DFT results

formula	case	functional	remark	position of the 0/-1 charge transition level relative to the valence-band maximum of 4H-SiC [eV]	position of the -1/-2 charge transition level relative to the valence-band maximum of 4H-SiC [eV]
a C vacancy near the interface of SiO2 on 4H-SiC(11-20)	6.9 Å into the 4H-SiC from interface 1, at a site bonded to 4 Si	HISS	one site in one model; a metastable level in HSE06; the same calculation in HSE06 missed its lab check	3.22	3.04